{"formula": "KPd2O3", "sg": "R-3m", "xc": "HSE06 with spin–orbit coupling", "ratio of a-axis electrical conductivity to relaxation time at 900 K without doping [×10¹⁸ per Ω m s]": 0.00056, "σc/τ (undoped, 900 K) [×10¹⁸ per Ω m s]": 4.4e-06}
{"formula": "BaSrZnP2", "sg": "Cmc21", "xc": "r2SCAN with spin–orbit coupling", "remark": "The undoped crystal's own electrons and holes change the coefficient by 10 μV/K or more up to 10¹⁸ per cm³ at 900 K, and the second set's often at heavier doping and lower temperature too. Those values hang on the gap, and on giving electrons and holes the same relaxation time. r2SCAN usually makes a gap too narrow. HSE06 gives these bands a gap of 1.28 eV", "ratio of a-axis electrical conductivity to relaxation time at 600 K without doping [×10¹⁸ per Ω m s]": 0.0010, "ratio of a-axis electrical conductivity to relaxation time at 900 K without doping [×10¹⁸ per Ω m s]": 0.039, "intrinsic b-axis conductivity normalised by the relaxation time τ at 600 K [×10¹⁸ per Ω m s]": 0.00021, "intrinsic b-axis conductivity normalised by the relaxation time τ at 900 K [×10¹⁸ per Ω m s]": 0.0071, "σc/τ (undoped, 600 K) [×10¹⁸ per Ω m s]": 0.00028, "σc/τ (undoped, 900 K) [×10¹⁸ per Ω m s]": 0.012}
{"formula": "Ba5Au2O8", "sg": "I4/mmm", "xc": "r2SCAN with spin–orbit coupling", "intrinsic electrical conductivity divided by the relaxation time at 900 K [×10¹⁸ per Ω m s]": 0.00025}
{"formula": "Sr3Zn2P4", "sg": "C2/m", "xc": "HSE06 with spin–orbit coupling", "intrinsic conductivity normalised by the scattering time τ along the axis of highest σ at 300 K [×10¹⁸ per Ω m s]": 0.023, "intrinsic conductivity normalised by the scattering time τ along the axis of highest σ at 600 K [×10¹⁸ per Ω m s]": 0.75, "intrinsic conductivity normalised by the scattering time τ along the axis of highest σ at 900 K [×10¹⁸ per Ω m s]": 2.8, "second-largest eigenvalue of the σ/τ tensor at zero doping and 300 K [×10¹⁸ per Ω m s]": 0.022, "second-largest eigenvalue of the σ/τ tensor at zero doping and 600 K [×10¹⁸ per Ω m s]": 0.69, "second-largest eigenvalue of the σ/τ tensor at zero doping and 900 K [×10¹⁸ per Ω m s]": 2.7}